Calculated properties

At the ωB97X-D3(BJ) level, gaseous triplet Cu(C2H5)ClI (remark: a species has a lower, rearranged form; a species is a high-lying triplet, not what would really form) shows a total dipole moment of 4.94 D.
At the ωB97M-V without VV10//ωB97X-D3(BJ) level, gaseous BCl2(PH3) (name: dichloro(phosphine)boron) shows a permanent dipole moment of 4.35 D.
At the scalar-relativistic r2SCAN level, an isolated pair of neutral C and Tc atoms (lowest electronic state found, positive if the Tc end is positive) shows a μ(R = 0.15 Å) of -0.98 D, a μ(R = 0.2 Å) of -0.84 D, a μ(R = 0.25 Å) of 0.90 D, a μ(R = 0.3 Å) of 0.75 D, a μ(R = 0.35 Å) of 0.40 D and a μ(R = 0.4 Å) of -0.19 D.
At the PBE0-D3(BJ) level, gaseous [W(NMe2)5]2 (remark: a ground state's spin is unsure) shows a dipole moment μ of 0.01 D, a HOMO energy level of -4.02 eV, a calculated energy difference between the LUMO and the HOMO of 2.98 eV, a zero-point energy (ZPE) of 2163.0 kJ mol⁻¹, a S°(298 K) of 1126 J/(mol K) and a harmonic ν̃ of the most intense IR band of 2977 cm^-1.